We ran PBE on Na9(N3)I8 (P-31m) and found that its volume is 31.2 Å³ per atom.

We ran r²SCAN+U on Ni2Mn3O6 (C2) and found that its volume is 10.6 Å³ per atom.